Computed values

According to WC, Ga<sub>2</sub>Al<sub>2</sub>NP<sub>3</sub>(010) surface (No. 8) (9.1 Å film) has an electron affinity of 4.36 eV.

According to rVV10, a freestanding sheet of Si<sub>2</sub>Se (No. 63) (1 layer) has an electron affinity of 4.66 eV.

At the PBEsol level, Ti<sub>2</sub>N<sub>2</sub>S(010) surface (No. 36) (8.9 Å film) shows an electron affinity of 3.76 eV.

According to LDA, a freestanding sheet of ordered Zr<sub>0.6</sub>Ti<sub>0.4</sub>S<sub>2</sub> (No. 12) (2 layers) has an electron affinity of 5.90 eV.

According to HISS+SOC, Bi<sub>2</sub>InS<sub>4</sub>I(010) surface (No. 12) (5.9 Å film) has an electron affinity of 4.49 eV.

At the LDA level, the (10-11) facet of SrMg<sub>2</sub>As<sub>2</sub> (strontium magnesium arsenide) (No. 164) (6.8 Å film) shows an electron affinity of 2.30 eV.

According to HSE06, the (11-20) facet of SrCuBi intermetallic (No. 194) (9.2 Å film) has an electron affinity of 2.98 eV.

According to sX-LDA, a freestanding sheet of Ge<sub>2</sub>Si<sub>10</sub>H<sub>3</sub> has an electron affinity of 3.86 eV.

At the LDA level, LiNbO3-type MgTiO<sub>3</sub>(11-20) surface (5.1 Å film) shows an electron affinity of 3.61 eV.

At the rev-vdW-DF2 level, a freestanding sheet of CoSI (No. 12) (2 layers) shows an electron affinity of 4.79 eV.

According to HSE06, a sheet of Te2SeO7 has an electron affinity of 4.49 eV.

According to HISS+SOC, the (110) surface of BaTiV2O8 (C2/m) (4.7 Å film) has an electron affinity of 4.52 eV.